| compound | system | functional | remark | result |
|---|---|---|---|---|
| 2L-CdI<sub>2</sub> (antiparallel, AbC AcB → AbC BaC sliding) | stacking sequence read from the bottom up, capital letters denote anions | r2SCAN+rVV10 | - | a (fixed at the monolayer value) 4.238 Å |
| a bilayer of H-MoSTe (Te-Mo-S from the bottom) on H-MoSTe (S-Mo-Te from the bottom) sliding from AbA BaB to AbA CbC stacking | sites lettered from the bottom, anions in capitals | DFT (LDA) | not checked against measurements | a (fixed at the monolayer value) 3.292 Å; sliding energy barrier from AbA BaB stacking 64.81 meV per unit cell; interlayer slip barrier per unit area from the AbA BaB-stacked structure 6.906 meV/Å²; activation energy for interlayer sliding from AbA CbC stacking 0.09 meV per unit cell; maximum interlayer shear stress for sliding out of AbA BaB stacking 1227 MPa |
| stack of 6 WSe<sub>2</sub> monolayers in AbA/BcB/AbA/BcB/CaC/AbA order from the bottom | stacking sequence read from the bottom up, capital letters denote anions | r2SCAN+rVV10 | - | a (fixed at the monolayer value) 3.303 Å; out-of-plane potential difference (top minus bottom, in vacuum) -145.3 mV; out-of-plane 2D polarization (positive upward) -1.287 pC/m |
| bilayer of BiTeBr (Br-Bi-Te from the bottom) on BiTeBr (Te-Bi-Br from the bottom) sliding from AbC AbC to AbC BcA stacking | stacking sequence read from the bottom up, capital letters denote anions | optB86b-vdW | not checked against measurements | a (fixed at the monolayer value) 4.265 Å |
| 3-layer stack of α-In2Se3-type Ga2Se3 (fourfold side up) in AcBbA BaCcB CbAaC stacking | stacking sequence read from the bottom up, capital letters denote anions | r2SCAN+rVV10 | - | a (fixed at the monolayer value) 3.776 Å |
| bilayer of PtSSe (Se-Pt-S from the bottom) on GaS sliding from AbbA BcA to AbbA CaB stacking | anion positions in capital letters, lowest plane first, strained to remove the lattice mismatch | DFT (LDA) | not checked against measurements | unit cell length a 3.562 Å; change in the electrostatic potential rise from the vacuum below to the vacuum above 122.7 mV; magnitude of ΔP_2D/2 on switching (out-of-plane dipole per unit area) 0.543 pC/m; sliding activation energy out of AbbA CaB stacking 21.40 meV per unit cell; sliding barrier per area (out of AbbA CaB stacking) 1.947 meV/Å²; barrier to slide out of AbbA BcA stacking 12.14 meV per unit cell |
| parallel bilayer of GaSe-type AlSe on HfSe2 sliding from AbC AbbA to AbC BccB stacking | anion positions in capital letters, lowest plane first, strained to remove the lattice mismatch | optB86b-vdW | not checked against measurements | unit cell length a 3.740 Å; change in the electrostatic potential rise from the vacuum below to the vacuum above -71.1 mV; magnitude of ΔP_2D/2 on switching (out-of-plane dipole per unit area) 0.315 pC/m |
| a parallel bilayer of MoSi2N4 sliding from AbBcBbA BcCaCcB to AbBcBbA CaAbAaC stacking | under a vertical pressure of 2 GPa, sites lettered from the bottom, anions in capitals | rev-vdW-DF2 | not checked against measurements | a (fixed at the monolayer value) 2.903 Å; change in the electrostatic potential rise from the vacuum below to the vacuum above -399.8 mV; magnitude of ΔP_2D/2 on switching (out-of-plane dipole per unit area) 1.770 pC/m; maximum interlayer shear stress 753 MPa; monolayer 2D elastic constant C11 538.8 N/m; monolayer 2D elastic constant C12 154.8 N/m |
| a bilayer of GaSe-type GaInSe2 (Se-In-Ga-Se from the bottom) on GaSe-type GaInSe2 (Se-Ga-In-Se from the bottom) sliding from AbbA BccB to AbbA CaaC stacking | sites lettered from the bottom, anions in capitals | r2SCAN+rVV10 | not checked against measurements | a (fixed at the monolayer value) 3.873 Å; magnitude of the electrostatic potential step across a lone GaSe-type GaInSe2 layer on this lattice 0.255 V; change in the electrostatic potential rise from the vacuum below to the vacuum above 10.9 mV; magnitude of ΔP_2D/2 on switching (out-of-plane dipole per unit area) 0.048 pC/m; energy per unit area required to separate the layers 14.92 meV/Å²; energy barrier to lateral sliding of the layers 14.70 meV per unit cell |